rev-vdW-DF2 run on AgPd(IO3)3 (#2) finished: calculated min. direct gap = 1.59 eV